Simulation summary

## RbYIn₂Cl₆ in R3
HISS results
computed band gap: 4.6 eV

## HgZn₃Te₃S in Cm
DFT-PBEsol results
shear modulus (Hill average): 20.65 GPa
Young's modulus (Hill average): 54.58 GPa
highest zone-centre vibration of the computed cell: 265.9 cm⁻¹
energy of mixing from HgZn3S4 and HgZn3Te4 in the Cm structure: 38.19 meV/atom
Poisson's ratio (Hill average): 0.322
longitudinal speed of sound in a polycrystal: 3.554 km/s

## BaScCuTe₃ in Cmcm
DFT (r2SCAN) results
formation energy: -1.4 eV/atom

## Ti₃MoIr₂ in Cmmm, under biaxial strain of +1% in the (001) plane
DFT (r2SCAN) results
remark: without LO-TO splitting
highest zone-center phonon frequency: 292 cm-1

## pyrite-type PtN₂, under biaxial strain of +2.4% in the (001) plane
DFT-PBEsol results
lowest optical phonon at the zone centre (negative if imaginary): 168.2 cm⁻¹

## Cu₂In₂S₃O in Cm
hybrid DFT (HSE06) results
volume: 20 Å³/atom

## Pb₆S₅Se in P3̄m1
TASK results
remark: doubtful
mean electron effective mass: 0.21 m_e

## Co₅In in P6̄2m
hybrid DFT (HSE06) results
density of states within about 0.2 eV of the Fermi level: 0.288 states/eV per atom
spin polarisation near the Fermi level: -22.57 %
largest spin moment on one atom: 2.047 μB

## VTaNbIr in F4̄3m, keeping the TiTaNbIr lattice
DFT-PBEsol results
lowest optical phonon at the zone centre (negative if imaginary): 140.0 cm⁻¹

## PbZn₃Se₂Te₂ in Amm2
PET-MAD-S 1.6 (machine-learned potential) results
remark: without LO-TO splitting
highest zone-center phonon frequency: 213 cm-1

## ZnAl₂B₆ in P6/mmm
DFT (r2SCAN) results
volume: 9 Å³/atom

## Pd₂Pt₂Al in C2/m, keeping the Ni₂Pt₂Al lattice
MACE-MPA-0 (machine-learned potential) results
lowest optical phonon at the zone centre (negative if imaginary): 116.9 cm⁻¹

## CsRbGe₂F₆ in Pm
PET-MAD-S 1.6 (machine-learned potential) results
bulk modulus: 16 GPa

## BaPtZn in P6₃/mmc, uniaxial [112̄0] strain of -1%
DFT (r2SCAN) results
remark: without LO-TO splitting
highest zone-center phonon frequency: 176 cm-1

## MgFePt2 in P4/mmm, +0.5% biaxial strain in the (001) plane
EAM (force field) results
remark: doubtful: it relaxed to a cell whose proportions differ from the given one's by over 8%
lowest optical phonon at the zone centre (negative if imaginary): 69.84 cm⁻¹

## Ca₂Ta₂O₇ in C2/m
DFT (LDA) results
computed smallest direct gap: 4.668 eV